reaction AlH(CH3)2* → Al(CH3)2* + H* on Al-terminated θ-CuAl2(001) precovered with 2.2 dmap per nm², 1.83 nm² cell, dmap: 1-dimethylamino-2-propoxide
functional: harmonic transition-state theory on rev-vdW-DF2
remark: this method missed its lab check on clean surfaces' barriers; the layer rearranges into a higher form than its reference, and a lower one may exist; the surface itself rearranges
log10 k$_{f}$(200 °C) in s⁻¹: 8.2
log10 k$_{f}$(300 °C) in s⁻¹: 9.1
log10 k$_{f}$(400 °C) in s⁻¹: 9.7

surface step SiI$_{3}$CH$_{3}$* → CH$_{3}$* + SiI$_{3}$* on silicon/titanium-terminated C54-TiSi$_{2}$(131), cell axes a < b < c
functional: harmonic transition-state theory on RPBE//rev-vdW-DF2
remark: an adsorbate has partly split; it probably has a faster way to split; only an estimate, as no saddle converged
log10 k$_{f}$(200 °C) in s⁻¹: 5.8
log10 k$_{f}$(300 °C) in s⁻¹: 7.0
log10 k$_{f}$(400 °C) in s⁻¹: 7.8

bond scission of adsorbed NH$_{2}$NH that gives NH$_{2}$N* and H* on rhodium (100)
functional: harmonic transition-state theory on r2SCAN+rVV10//rev-vdW-DF2
remark: the same calculation in rev-vdW-DF2 missed its lab check on barriers
log10 k$_{f}$(200 °C) in s⁻¹: 4.0
log10 k$_{f}$(300 °C) in s⁻¹: 5.8
log10 k$_{f}$(400 °C) in s⁻¹: 7.1
log10 of the reverse rate coefficient in s⁻¹ per surface site at 300 °C, for unit coverages of the reacting species: 2.4

reaction SiH$_{4}$* → SiH$_{3}$* + H* on Ni/Si-terminated NiSi(111) precovered with 1.9 (EtCp) per nm², 1.54 nm² surface supercell
functional: harmonic transition-state theory on RPBE//rev-vdW-DF2
remark: an adsorbed state may be short-lived; the saddle has no imaginary mode on a rigid slab; the reactant is unbound in this method, so this means little
log10 k$_{f}$(200 °C) in s⁻¹: 7.3
log10 k$_{f}$(300 °C) in s⁻¹: 8.0
log10 k$_{f}$(400 °C) in s⁻¹: 8.5

the reaction IrCl(CO)3* + H* → Ir(CO)3* + HCl* on Al/Ir-terminated IrAl(110) precovered with 7.8 H per nm², 1.02 nm² cell
functional: harmonic transition-state theory on r2SCAN+rVV10//rev-vdW-DF2
remark: the same calculation in rev-vdW-DF2 missed its lab check on clean surfaces' barriers; a bond is so stretched that an adsorbate may be little more than its pieces; an adsorbed state may be short-lived; the layer rearranges into a higher form than its reference, and a lower one may exist; may be too fast, as any rise to the separated fragments isn't counted
log10 k$_{fwd}$ (s⁻¹ per site, unit coverages) at 200 °C: -3.8
log10 k$_{fwd}$ (s⁻¹ per site, unit coverages) at 300 °C: -1.0
log10 k$_{fwd}$ (s⁻¹ per site, unit coverages) at 400 °C: 1.0

reaction H2O* + O* → 2 OH* on Al/Rh-terminated RhAl(110) precovered with 6.9 Al(CH3) per nm², 1.01 nm² surface supercell
functional: harmonic transition-state theory on rev-vdW-DF2
remark: this method missed its lab check on clean surfaces' barriers; an adsorbed state may be short-lived; the surface itself rearranges; the layer rearranges into a higher form than its reference, and a lower one may exist
log10 k$_{fwd}$ (s⁻¹ per site, unit coverages) at 200 °C: 4.2
log10 k$_{fwd}$ (s⁻¹ per site, unit coverages) at 300 °C: 5.1
log10 k$_{fwd}$ (s⁻¹ per site, unit coverages) at 400 °C: 5.8

adsorbed CH$_{3}$CH$_{2}$OH → adsorbed CH$_{3}$CHOH + adsorbed H on Ir(111) bearing 2.5 Me-amd ligands per nm², 1.61 nm² cell, Me-amd: N,N'-dimethylacetamidinate
functional: harmonic transition-state theory on RPBE//rev-vdW-DF2
log10 k$_{f}$(200 °C) in s⁻¹: 0.6
log10 k$_{f}$(300 °C) in s⁻¹: 2.7
log10 k$_{f}$(400 °C) in s⁻¹: 4.2
log10 of the reverse rate coefficient in s⁻¹ per surface site at 300 °C, for unit coverages of the reacting species: 7.4

COOH(ads) → CO(ads) + OH(ads) on mixed-terminated (Al/Ru) RuAl(110)
functional: harmonic transition-state theory on optB88-vdW//rev-vdW-DF2
remark: the same calculation in rev-vdW-DF2 missed its lab check on barriers; the saddle is mainly another motion than the bond's breaking
log10 k$_{f}$(200 °C) in s⁻¹: 8.4
log10 k$_{f}$(300 °C) in s⁻¹: 9.1
log10 k$_{f}$(400 °C) in s⁻¹: 9.6
log10 of the reverse rate coefficient in s⁻¹ per surface site at 300 °C, for unit coverages of the reacting species: -4.3